formula	case	method	IP [eV]
SbSe2	isolated sheet	GGA-PBEsol	5.05